[HSE06-D3(BJ)//r²SCAN+rVV10] amorphous Si3N4 with surface densities of 4.3 NH2 and 4.3 NH per nm², reaction [C2H3O2]* + MoCp2H2 → H* + [C2H3O2]MoH(C5H5)2 (MoCp2H2 = bis(cyclopentadienyl)dihydridomolybdenum) at a full inhibitor layer of acetic acid (bound by AcOH + NH2* → C2H3O2* + NH3; 4.3 per nm²), less one molecule per cell,, 1.16 nm² cell (remark: not checked against measurements; its edge-sharing tetrahedra may be unusually reactive; one patch of a glass that a learned potential made; the slab has a lower form): reaction energy (from the separated reactants to the adsorbed products) = 0.46 eV, reaction energy (from the separated reactants to the separated products) = 1.56 eV
[transition-state theory on HSE06-D3(BJ)//r²SCAN+rVV10] H-terminated 4H-SiC(0001) (one H per surface Si atom), methoxo(methyl)bis(methylcyclopentadienyl)hafnium adsorbed, 0.98 nm² cell (remark: not checked against measurements; on the hexagonally stacked one of this polytype's two terraces): log10 of the rate constant of molecular desorption in s⁻¹ (150 °C) = 9.4, log10 of the rate constant of molecular desorption in s⁻¹ (250 °C) = 11.1, log10 of the rate constant of molecular desorption in s⁻¹ (350 °C) = 12.2, log10 of the rate constant of molecular desorption in s⁻¹ (450 °C) = 12.9
[transition-state theory on rev-vdW-DF2//r²SCAN+rVV10] bare Ru(0001), reaction CoCp2 → C10H9Co* + H* (by C-H scission; CoCp2 = bis(cyclopentadienyl)cobalt) at a full inhibitor layer of acetic acid (bound by AcOH → C2H3O2* + ½ H2; 7.6 per nm²), less one molecule per cell,, 1.57 nm² cell, gas at 10 Pa (remark: not checked against measurements; with estimated vibrations): Arrhenius activation energy of the reaction from the adsorbed state (250 °C) = 2.04 eV, log10 of the rate constant of the reaction from the adsorbed state in s⁻¹ (250 °C) = -7.9, log10 of the reverse rate constant in s⁻¹ (250 °C) = 13.0, log10 of the reaction probability per collision (250 °C) = -22.5
[transition-state theory on optB88-vdW//r²SCAN+rVV10] pristine C54-TiSi2(001), H2O adsorbed on a full inhibitor layer of pyridine (bound by pyridine → C5H4N* + H*; 3.8 per nm²), 1.57 nm² cell (remark: r2SCAN+rVV10 missed its lab check on layers' densities and losses; the slab has a lower form): log10 of the rate constant of molecular desorption in s⁻¹ (150 °C) = 12.7
[r²SCAN+rVV10] clean Cu(111), reaction Ta(NMe2)5 → Ta(NMe2)4* + NMe2* (Ta(NMe2)5 = pentakis(dimethylamido)tantalum) at a full inhibitor layer of aniline (bound by aniline → C6H6N* + ½ H2; 5.4 per nm²), 1.48 nm² cell (remark: not checked against measurements; a product has no bond to the surface, and might desorb; a surface atom is drawn up, over an unknown barrier): reaction energy (from the separated reactants to the adsorbed products) = 2.13 eV
[transition-state theory on ωB97M-V//r²SCAN+rVV10] amorphous HfO2 with 6.7 OH/nm², ZrCl4 adsorbed on a full inhibitor layer of (dimethylamino)trimethylsilane (bound by SiMe3(NMe2) + H* → SiC3H9* + C2H7N; 2.5 per nm²), less one molecule per cell,, 1.19 nm² cell, gas at 10 Pa (remark: not checked against measurements; one patch of a glass that a learned potential made; with estimated vibrations): log10 of the equilibrium fractional coverage by the intact molecule, ignoring reactions (250 °C) = 0.0
[transition-state theory on HSE06-D3(BJ)//r²SCAN+rVV10] Si(100)-(2×1), with one H on each dimer atom, carrying the product of Mo(MeCp)(CO)2(NO) → Mo(MeCp)(CO)(NO)* + CO, H2 adsorbed, 1.18 nm² cell, gas at 10 Pa (remark: not checked against measurements): log10 of the equilibrium fractional coverage by the intact molecule, ignoring reactions (250 °C) = -6.8
[transition-state theory on rev-vdW-DF2//r²SCAN+rVV10] bare CoSi2(111) slab with a Si-Co-Si top trilayer, reaction Hf(NMe2)4 → C8H23HfN4* + H* (by C-H scission; Hf(NMe2)4 = tetrakis(dimethylamido)hafnium) at a full inhibitor layer of butanethiol (bound by BuSH → C4H9S* + H*; 3.6 per nm²), less one molecule per cell,, 1.10 nm² cell, gas at 10 Pa (remark: not checked against measurements; assumes that the H is carried off; other bonds change too; with estimated vibrations): log10 of the net rate per site in s⁻¹, ignoring competing reactions (150 °C) = -14.3, log10 of the net rate per site in s⁻¹, ignoring competing reactions (250 °C) = -13.3, log10 of the net rate per site in s⁻¹, ignoring competing reactions (350 °C) = -12.5
[r²SCAN+rVV10] bare TiN(100) slab, reaction [C6H6N]* + WOCl4 → Cl* + [C6H6N]WOCl3 at a full inhibitor layer of aniline (bound by aniline → C6H6N* + ½ H2; 4.5 per nm²), 1.78 nm² cell (remark: not checked against measurements; other bonds change too): reaction energy (from the separated reactants to the separated products) = 0.40 eV
[transition-state theory on r²SCAN+rVV10] amorphous SiO2 with 4.1 OH per nm², reaction Ru(PhEt)(Et-chd) → Ru(PhEt)* + Et-chd (Ru(PhEt)(Et-chd) = (1-ethyl-1,4-cyclohexadiene)(ethylbenzene)ruthenium) at a full inhibitor layer of (dimethylamino)trimethylsilane (bound by SiMe3(NMe2) + H* → SiC3H9* + C2H7N; 2.8 per nm²), 1.45 nm² cell, gas at 10 Pa (remark: not checked against measurements; a higher saddle may lie on the way; from a constrained structure, not a true saddle; one patch of a glass that a learned potential made; the constraint may raise the top; the slab has a lower form; the true top may be higher; with estimated vibrations): log10 of the reaction probability per collision (250 °C) = -38.3
[transition-state theory on optB88-vdW//r²SCAN+rVV10] OH-terminated wurtzite ZnO(0001) with a bridging hydroxyl density of 5.6 nm⁻², reaction O-H* + Hf(NMe2)4 → O-Hf(NMe2)3* + HNMe2 (Hf(NMe2)4 = tetrakis(dimethylamido)hafnium) at a full inhibitor layer of (dimethylamino)trimethylsilane (bound by SiMe3(NMe2) + H* → SiC3H9* + C2H7N; 2.8 per nm²), less one molecule per cell,, 1.44 nm² cell, gas at 10 Pa (remark: not checked against measurements; other bonds change too; the polar slab has an unscreened field; with estimated vibrations): log10 of the net rate per site in s⁻¹, ignoring competing reactions (150 °C) = 4.1, log10 of the net rate per site in s⁻¹, ignoring competing reactions (250 °C) = 3.4, log10 of the net rate per site in s⁻¹, ignoring competing reactions (350 °C) = 1.7
[rev-vdW-DF2//r²SCAN+rVV10] distorted cubic TaN(100), bare, reaction MoO2Cl2 → MoOCl2* + O* at a full inhibitor layer of aniline (bound by aniline → C6H6N* + ½ H2; 3.9 per nm²), 1.54 nm² cell (remark: not checked against measurements; its electronic state is in doubt; other bonds change too; the ideal slab's distortion is peculiar to this cell): reaction energy (from the separated reactants to the adsorbed products) = -2.26 eV
[transition-state theory on rev-vdW-DF2//r²SCAN+rVV10] clean W(110), reaction HfI4 → HfI3* + I* at a full inhibitor layer of aniline (bound by aniline → C6H6N* + ½ H2; 2.7 per nm²), less one molecule per cell,, 1.48 nm² cell, gas at 10 Pa (remark: not checked against measurements; other bonds change too; with estimated vibrations): log10 of the reverse rate constant in s⁻¹ (250 °C) = -0.8
[ωB97M-V//r²SCAN+rVV10] amorphous Al2O3 with 7.2 OH/nm², reaction O-H* + SiHCl3 → O-SiHCl2* + HCl, 1.11 nm² cell (remark: r2SCAN+rVV10 missed its lab check on barriers; a lower path may exist; an adduct forms first, over the path's highest saddle; one patch of a glass that a learned potential made; the slab has a lower form): transition-state energy of an earlier step on adsorption (relative to the separated reactants) = -0.46 eV
[r²SCAN+rVV10] w-CoO(0001) with a bridging OH density of 5.7 × 10¹⁴ cm⁻² (Co native oxide model), MoO2Cl2 adsorbed on a full inhibitor layer of butanethiol (bound by BuSH + OH* → C4H9S* + H2O; 5.7 per nm²), 1.40 nm² cell: shortest distance from the molecule's Mo to an inhibitor's H = 3.02 Å, height of the precursor's Mo above the undisturbed layer's top heavy atom = 2.4 Å, net Bader charge of the adsorbed molecule = -0.15 e
[r²SCAN+rVV10] Mo(110), with half a layer of O in threefold hollows (2×1), reaction Hf(NEtMe)4 → Hf(NEtMe)3* + NEtMe* (Hf(NEtMe)4 = tetrakis(ethylmethylamido)hafnium), 1.12 nm² cell (remark: this method missed its lab check on barriers; a lower path may exist; crowded by its periodic images): activation barrier (from the adsorbed state) = 0.21 eV, transition-state energy (relative to the separated reactants) = -2.72 eV